Calculations on H2O* + I* → HI* + OH* on Mo(110) with RPBE//rev-vdW-DF2 yield an E_a relative to separately adsorbed reactants of 1.42 eV.
Calculations on IrF2* + H* → IrF* + HF* on Ir(211) with r2SCAN+rVV10//rev-vdW-DF2 (remark: the same calculation in rev-vdW-DF2 missed its lab check) yield an E_a relative to separately adsorbed reactants of 0.89 eV.
Calculations on Al(CH3CH(CH2)CH3)2* + Ta(CH3)3Cl2* → Al(CH3CH(CH2)CH3)2Cl* + Ta(CH3)3Cl* on the Al-terminated Al3Ta(110) surface with optB88-vdW//rev-vdW-DF2 (remark: the same calculation in rev-vdW-DF2 missed its lab check; an adsorbed state has a lower form, perhaps behind a barrier; a lower minimum lies just before the saddle; further bonds break past the saddle; the top lies below the separated reactants or products) yield an E_a relative to separately adsorbed reactants of -0.58 eV.
With RPBE//rev-vdW-DF2, we obtain for the reaction Co(tmeda)Cl2* + Si* → Co(tmeda)Cl* + SiCl* on Co/Si-terminated CoSi(100) precovered with 14.1 Si per nm² (1.56 nm² cell, tmeda: tetramethylethylenediamine) (remark: the surface itself rearranges; an adsorbed state may be short-lived) an E_a relative to separately adsorbed reactants of 0.63 eV.
Calculations on the reaction of adsorbed RuF5 with adsorbed Si(CH3)3 to form adsorbed RuF4 and SiF(CH3)3 on Ru(0001) with r2SCAN+rVV10//rev-vdW-DF2 (remark: the same calculation in rev-vdW-DF2 missed its lab check; a lower minimum lies just before the saddle; further bonds break past the saddle) yield an E_a relative to separately adsorbed reactants of 0.55 eV.
With optB88-vdW//rev-vdW-DF2, we obtain for the reaction Rh(C2H4)2(Cp)* + H* → Rh(C2H4)2* + CpH* on Rh(111) precovered with 5.1 H per nm² (1.57 nm² cell) (remark: the same calculation in rev-vdW-DF2 missed its lab check on clean surfaces' barriers; the barrier may be too low, as DFT didn't follow the whole path; DFT didn't follow the whole path) an E_a relative to separately adsorbed reactants of 0.98 eV.
With r2SCAN+rVV10//rev-vdW-DF2, we obtain for H2(ads) + O(ads) → OH(ads) + H(ads) on Si-terminated Mo3Si(110) (remark: the same calculation in rev-vdW-DF2 missed its lab check) an E_a relative to separately adsorbed reactants of 0.50 eV.
With RPBE//rev-vdW-DF2, we obtain for *ScCl2 + *H → *ScCl + *HCl on the mixed Al/Sc-terminated Al3Sc(111) surface (remark: only an estimate, as no saddle converged) an E_a relative to separately adsorbed reactants of 2.53 eV.